Calculated properties

Crystal; Space group; Case; Functional; Elastic strain energy [meV per atom]; Axial stress under uniaxial loading (tensile positive) [GPa]
Ga2In3As2Sb3; Cm; [100] axis strained uniaxially by -0.75%; SevenNet-l3i5 (machine-learned potential); 0.283; -0.388
Sn2GeSiO8; Cmm2; -4.5% uniaxial strain along [001]; rigid-ion Morse (force field); 31.92; -22.63